Simulation summary

formula	case	functional	remark	energy of the transition state relative to the neutral passivated site alone and H2 in the gas [eV]
a Ga dangling bond (backed by three N) near the interface of SiO2 on the polar faces of Al0.25Ga0.75N	0.6 Å into the Al0.25Ga0.75N from interface 1, the metal face, (0001), of Al0.25Ga0.75N against SiO2, total charge 0, reaction: among the atoms of Ga-H + H′2, a step that breaks Ga-H and H-H and forms Ga-O and H-H	r2SCAN	one path at one site in one model; a more direct path may be much lower; the H2 is bound to the site; not checked against measurements	0.30